When the reaction O-H* + MoCl5 → O-MoCl4* + HCl at a full inhibitor layer of aniline (bound by aniline + OH* → C6H6N* + H2O; 3.9 per nm²), less one molecule per cell, on amorphous Ta2O5 with 4.7 OH per nm² (1.27 nm² cell, gas at 10 Pa) is calculated with transition-state theory on optB88-vdW//r2SCAN+rVV10 (remark: not checked against measurements; one patch of a glass that a learned potential made; the adsorbed precursor is ionized, so this holds only at about one per cell; the slab has a lower form; with estimated vibrations), the log10(net TOF / s⁻¹) at 250 °C, without competing reactions is 2.0, the log10(net TOF / s⁻¹) at 400 °C, without competing reactions is 1.4 and the log10(net TOF / s⁻¹) at 550 °C, without competing reactions is 1.1.
When the reaction Hf(NMe2)4 → C8H23HfN4* + H* (by C-H scission; Hf(NMe2)4 = tetrakis(dimethylamido)hafnium) at a full inhibitor layer of butanal (bound by butanal → C4H7O* + ½ H2; 4.0 per nm²) on pristine W(110) (1.48 nm² supercell, gas pressure 10 Pa) is calculated with transition-state theory on rev-vdW-DF2//r2SCAN+rVV10 (remark: not checked against measurements; a product has no bond to the surface, and might desorb; an unconfirmed saddle; assumes that the H is carried off; with estimated vibrations), the log10(net TOF / s⁻¹) at 150 °C, without competing reactions is -15.6, the log10(net TOF / s⁻¹) at 250 °C, without competing reactions is -13.9 and the log10(net TOF / s⁻¹) at 350 °C, without competing reactions is -12.7.
We ran transition-state theory on r2SCAN+rVV10 on the reaction Si-H* + PH3 → Si-PH2* + H2 on H–Si(110) (every top-layer Si singly H-terminated) (1.25 nm² supercell, gas pressure 10 Pa) (remark: this method missed its lab check on sticking probabilities; with estimated vibrations) and found that its log10(net TOF / s⁻¹) at 150 °C, without competing reactions is -21.7, its log10(net TOF / s⁻¹) at 250 °C, without competing reactions is -17.2, its log10(net TOF / s⁻¹) at 350 °C, without competing reactions is -14.1 and its log10(net TOF / s⁻¹) at 450 °C, without competing reactions is -11.9.
We ran transition-state theory on rev-vdW-DF2//r2SCAN+rVV10 on the reaction [C5HF6O2]* + Mo(CO)6 → [C5HF6O2]Mo(CO)5* + CO at a full inhibitor layer of hexafluoroacetylacetone (enol) (bound by Hhfac + OH* → C5HO2F6* + H2O; 2.7 per nm²) on amorphous Al2O3 with 7.2 OH per nm² (1.11 nm² cell, gas at 10 Pa) (remark: not checked against measurements; from a constrained structure, not a true saddle; one patch of a glass that a learned potential made; the slab has a lower form; with estimated vibrations) and found that its log10(net TOF / s⁻¹) at 150 °C, without competing reactions is -19.4, its log10(net TOF / s⁻¹) at 250 °C, without competing reactions is -15.7 and its log10(net TOF / s⁻¹) at 350 °C, without competing reactions is -13.2.